DFT results

crystal & symmetry & case & functional & result \\
\hline
Co4ZrMg & F-43m & neutral missing cobalt atom (V(Co)), 24-atom supercell & HSE06 & electronic DOS in a window of about ±0.4 eV centered on the Fermi energy 0.312 states/eV per atom; spin polarisation of the electronic states near the Fermi level 21.28 %; largest on-site spin moment 1.920 μ_B \\
NiPt2Si4 (10-11) & R-3m & 9.7 Å thick layer & WC & workfunction 4.8 eV \\
UCoGa5 & P4/mmm & Ir substituting for Co, 1 in 4 & r2SCAN+rVV10 & electronic DOS in a window of about ±0.4 eV centered on the Fermi energy 0.734 states/eV per atom \\
ZrTaCSn (11-20) & P-3m1 & 8.2 Å thick layer & r2SCAN+D3(BJ) & surface energy 2.3 J/m² \\
BaPtIn3 & P4/nmm & (100) surface, 9.6 Å film & HSE06 & workfunction 3.5 eV \\
Zn2Cd3S2Te3 & Imm2 & neutral missing cadmium atom (V(Cd)) (site 1 of 3), 30-atom supercell & HSE06 & computed widest gap in the density of states around E_F 1.151 eV; computed occupied-unoccupied gap 1.151 eV \\
La2Ir2Pt2P3 & I-4m2 & As substituting for P (5-fold site), 1 in 12 & r2SCAN & lattice parameter a 4.118 angstrom; length of lattice vector c 19.57 angstrom; average distance from the impurity site to the 5 nearest atoms 2.553 angstrom; relative change in mean atomic volume 0.651 % \\
Al8Cu2IrRu & C222 & lead on the aluminum site (Pb(Al)) (next to 11 Al, 2 Cu, 1 Ir and 1 Ru), 1 of 24 replaced & HISS & electronic DOS in a window of about ±0.4 eV centered on the Fermi energy 0.286 states/eV per atom \\